With optPBE-vdW, we obtain for Y3Sc3RhPb2 [P-62m] a formation energy of -0.56 eV/atom.

With SevenNet-l3i5+D3(BJ) (machine-learned potential), we obtain for monoclinic La3NTe3 [C2/m] a formation energy of -1.67 eV/atom.

With r2SCAN+D3(BJ)-ATM, we obtain for Mo3WSe6S2 [Cm] (remark: doubtful: it includes the strain energy of another functional's geometry) a formation energy of -0.80 eV/atom.

Calculations on cubic LiZrAu4 [F-43m] with MS0 yield a formation energy of -0.39 eV/atom.

Calculations on cubic TiIrPdCu [F-43m] with PBEsol yield a formation energy of -0.48 eV/atom.

Calculations on MoRh6Ga [P4/mmm] with r2SCAN yield a formation energy of -0.33 eV/atom.

With HSE06, we obtain for tetragonal Mg6CuZn [I4/mmm] (remark: doubtful: it includes the strain energy of another functional's geometry) a formation energy of -0.02 eV/atom.

Calculations on monoclinic Na2CdSiSeS3 [Cm] with PET-OMAD-S (machine-learned potential) yield a formation energy of -0.87 eV/atom.

Calculations on monoclinic Zn2Hg3SeTe4 [C2] with PBEsol yield a formation energy of -0.25 eV/atom.

Calculations on monoclinic W3SiGe5 [C2] with optB88-vdW yield a formation energy of 0.19 eV/atom.

With PBEsol, we obtain for NaLi4NBr2 [R-3m] a formation energy of -1.03 eV/atom.

With r2SCAN, we obtain for In6Al4P7NAs2 [Pm] a formation energy of -0.41 eV/atom.

With HSE06, we obtain for Sn6Se2S3 [C2] (remark: doubtful: it includes the strain energy of another functional's geometry) a formation energy of -0.23 eV/atom.

Calculations on monoclinic NbSn2Se2S4 [C2/m] with LDA (remark: doubtful: it includes the strain energy of another functional's geometry) yield a formation energy of -0.58 eV/atom.

With PBEsol, we obtain for tetragonal FeCo2Pt [I-4m2] a formation energy of -0.07 eV/atom.

Calculations on orthorhombic La2Al4SnSi3 [Amm2] with PET-OMat-S (machine-learned potential) (remark: doubtful: it relaxed to a cell whose proportions differ from the given one's by over 8%) yield a formation energy of -0.34 eV/atom.

With optPBE-vdW, we obtain for Ti5AlPb2 [I4/mcm] (remark: doubtful: it includes the strain energy of another functional's geometry) a formation energy of -0.15 eV/atom.

Calculations on tetragonal NiZnAl4 [I41/amd] with r2SCAN yield a formation energy of -0.27 eV/atom.

Measurements on CdTe (zincblende, F-43m) find a formation enthalpy of -22.1 kcal/mol. With PBEsol, we obtain for orthorhombic cadmium telluride [Pnma] a formation energy of -0.29 eV/atom.

With r2SCAN+SOC, we obtain for monoclinic TiTa2W2Mo4 [C2/m] (remark: doubtful: it includes the strain energy of another functional's geometry) a formation energy of -0.14 eV/atom.

With PET-OMat-S+D3(BJ) (machine-learned potential), we obtain for triclinic HfSe2I2 [P-1] a formation energy of -1.03 eV/atom.

Calculations on tetragonal YTaAl [P4/nmm] with vdW-DF (remark: doubtful: it includes the strain energy of another functional's geometry) yield a formation energy of -0.23 eV/atom.

With PBEsol, we obtain for orthorhombic Zr6Ru5Pd [Immm] a formation energy of -0.61 eV/atom.

Calculations on Ge2TeSe6 [C2/m] with HSE06 (remark: doubtful: it includes the strain energy of another functional's geometry) yield a formation energy of -0.05 eV/atom.